DFT results

[harmonic transition-state theory on rev-vdW-DF2] the reaction Ru(CO)5* → Ru(CO)4* + CO* on Al-terminated RuAl(100) precovered with 22.3 Ru per nm², 1.61 nm² cell (remark: this method missed its lab check on clean surfaces' barriers; the program warned about an electronic state; the search may have missed a lower arrangement of the layer; no saddle was found on the path; may be too fast, as any rise to the separated fragments isn't counted): log10 of the reactive sticking coefficient at 300 °C = 0.0
[harmonic transition-state theory on RPBE//rev-vdW-DF2] bond cleavage in N2H4* to yield NH2NH* and H* on Ir(211) with an acetylacetonate adlayer of 1.6 ligands nm⁻², 1.82 nm² cell, acac: acetylacetonate (remark: the layer has a lower arrangement that the search missed; the layer rearranges into a lower form than its reference; the search may have missed a lower arrangement of the layer; any barrier to entering the layer is left out): log10 of the reactive sticking probability at 300 °C, assuming no blocking by the layer = 0.0
[harmonic transition-state theory on r²SCAN+rVV10//rev-vdW-DF2] the reaction MoO2Br2* → MoO2Br* + Br* on Mo(110) precovered with 23.2 B per nm², 1.12 nm² cell (remark: the same calculation in rev-vdW-DF2 missed its lab check on clean surfaces' barriers; the saddle has no imaginary mode on a rigid slab; may be too fast, as any rise to the separated fragments isn't counted): log10 of the reactive sticking coefficient at 300 °C = 0.0
[harmonic transition-state theory on RPBE//rev-vdW-DF2] N2H4* → 2 NH2* on C2H5-precovered Ru(0001) (5.9 C2H5/nm²), lateral cell area: 1.02 nm² (remark: any barrier to entering the layer is left out): log10 of the reactive sticking probability at 300 °C, assuming no blocking by the layer = -13.4
[harmonic transition-state theory on RPBE//rev-vdW-DF2] WSi2(112) surface reaction WF6* → WF5* + F* (tetragonal structure, Si-terminated slab, 14.5 at./nm² of preadsorbed F), lateral cell area: 1.24 nm² (remark: the barrier may be too high, as the path starts above the reactants' lowest state; the surface itself rearranges; counts from the reactant's rearranged layer; the top may be too high, as its layer is in a higher form than the reactant's; may include a further rebuilding of the surface; no saddle, and the path may rise further; may be too fast, as any rise to the separated fragments isn't counted): log10 of the reactive sticking probability at 300 °C, assuming no blocking by the layer = -13.6
[harmonic transition-state theory on RPBE//rev-vdW-DF2] reaction Rh(C2H4)2(Cp)* → Rh(cyclo[CCHCHCHCH])(C2H4)2* + H* on Rh(211) precovered with 11.2 H per nm², lateral cell area: 1.78 nm² (remark: may be too fast, as any rise to the separated fragments isn't counted): log10 of the reactive sticking probability at 300 °C, assuming no blocking by the layer = -18.7
[harmonic transition-state theory on optB88-vdW//rev-vdW-DF2] the reaction Al(C2H5)3* → Al(C2H5)2* + C2H5* on Al-terminated Al3Ta(110) precovered with 5.0 I per nm², 1.4 nm² cell (remark: the same calculation in rev-vdW-DF2 missed its lab check on clean surfaces' barriers; the saddle has no imaginary mode on a rigid slab; any barrier to entering the layer is left out; may be too fast, as any rise to the separated fragments isn't counted): log10 of the reactive sticking probability at 300 °C, assuming no blocking by the layer = -0.7
[harmonic transition-state theory on RPBE//rev-vdW-DF2] dissociation of adsorbed MoI4 into adsorbed MoI3 and I on Mo-covered, Si-terminated tetragonal MoSi2(112) (19.4 Mo nm⁻²), lateral cell area: 1.24 nm² (remark: the barrier may be too high, as the path starts above the reactants' lowest state; the surface itself rearranges; the layer rearranges into a lower form than its reference; only an estimate, as no saddle converged; may be too fast, as any rise to the separated fragments isn't counted; further bonds break past the saddle): log10 of the reactive sticking coefficient at 300 °C = 0.0
[harmonic transition-state theory on RPBE//rev-vdW-DF2] bond scission step CoH(PF3)4* → Co(PF3)4* + H* on the Co/Si-terminated (100) facet of CoSi at an initial coverage of 6.4 Cl* per nm², lateral cell area: 1.56 nm² (remark: may be too fast, as any rise to the separated fragments isn't counted): log10 of the reactive sticking probability at 300 °C, assuming no blocking by the layer = -28.6
[harmonic transition-state theory on RPBE//rev-vdW-DF2] reaction HCl* → Cl* + H* on Ni-terminated δ-Ni2Si(100) (axes b < a < c) precovered with 2.9 PF3 per nm², lateral cell area: 1.05 nm² (remark: any barrier to entering the layer is left out): log10 of the reactive sticking probability at 300 °C, assuming no blocking by the layer = -3.4
[harmonic transition-state theory on RPBE//rev-vdW-DF2] the reaction Ni(CH2CHCH2)(Cp)* → Ni(CH2CHCH)(Cp)* + H* on Al/Ni-terminated NiAl(110) precovered with 3.0 (Cp) per nm², 1.64 nm² cell (remark: the barrier may be too high, as the path starts above the reactants' lowest state; may be too fast, as any rise to the separated fragments isn't counted): log10 of the reactive sticking probability at 300 °C, assuming no blocking by the layer = -29.2
[harmonic transition-state theory on RPBE//rev-vdW-DF2] reaction EtCpH* → (EtCp)* + H* on Ni/Si-terminated NiSi(111) precovered with 1.9 (EtCp) per nm², 1.54 nm² cell, EtCpH: 1-ethylcyclopentadiene (remark: any barrier to entering the layer is left out): log10 of the reactive sticking probability at 300 °C, assuming no blocking by the layer = -9.9
[harmonic transition-state theory on r²SCAN+rVV10//rev-vdW-DF2] the reaction TiCl4* → TiCl3* + Cl* on Al-terminated γ-TiAl(110) precovered with 3.7 CH3CH(CH2)CH3 per nm², 1.37 nm² cell (remark: the same calculation in rev-vdW-DF2 missed its lab check on clean surfaces' barriers; the barrier may be too high, as the path starts above the reactants' lowest state; the surface itself rearranges; the layer rearranges into a higher form than its reference, and a lower one may exist; may include a further rebuilding of the surface; any barrier to entering the layer is left out; the slab's lower magnetic state isn't used; may be too fast, as any rise to the separated fragments isn't counted): log10 of the reactive sticking probability at 300 °C, assuming no blocking by the layer = -2.2
[harmonic transition-state theory on optB88-vdW//rev-vdW-DF2] reaction SiH3Cl* → SiH3* + Cl* on Si-terminated NbSi2(10-12) precovered with 7.8 CH3 per nm², lateral cell area: 1.53 nm² (remark: the same calculation in rev-vdW-DF2 missed its lab check on clean surfaces' barriers; the barrier may be too high, as the path starts above the reactants' lowest state; the surface itself rearranges; the layer rearranges into a higher form than its reference, and a lower one may exist; may include a further rebuilding of the surface; the barrier may be too low, as DFT didn't follow the whole path): log10 of the reactive sticking probability at 300 °C, assuming no blocking by the layer = -10.1
[harmonic transition-state theory on optB88-vdW//rev-vdW-DF2] elementary step Cu(dmap)2* → Cu(CH3N(CH3)CH2CH(CH2)O)(dmap)* + H* over Al-terminated θ-phase CuAl2(001) carrying 2.7 CH3CH(CH2)CH3 nm⁻², 1.83 nm² cell, dmap: 1-dimethylamino-2-propoxide (remark: the same calculation in rev-vdW-DF2 missed its lab check on clean surfaces' barriers; the surface itself rearranges; the layer rearranges into a higher form than its reference, and a lower one may exist; the search may have missed a lower arrangement of the layer; any barrier to entering the layer is left out; may be too fast, as any rise to the separated fragments isn't counted): log10 of the reactive sticking probability at 300 °C, assuming no blocking by the layer = 0.0
[harmonic transition-state theory on RPBE//rev-vdW-DF2] reaction Ti(N(CH3)2)2Cl2* → Ti(N(CH3)2)2Cl* + Cl* on Si-terminated C54-TiSi2(111) precovered with 13.9 H per nm², lateral cell area: 1.36 nm² (remark: the surface itself rearranges; may include a further rebuilding of the surface; any barrier to entering the layer is left out; may be too fast, as any rise to the separated fragments isn't counted): log10 of the reactive sticking probability at 300 °C, assuming no blocking by the layer = -22.2
[harmonic transition-state theory on optB88-vdW//rev-vdW-DF2] the reaction SiH3Cl* → SiH2Cl* + H* on Si-terminated IrSi(011) (axes b < a < c) precovered with 4.4 PF3 per nm², 1.57 nm² cell (remark: the same calculation in rev-vdW-DF2 missed its lab check on clean surfaces' barriers; any barrier to entering the layer is left out): log10 of the reactive sticking probability at 300 °C, assuming no blocking by the layer = -3.6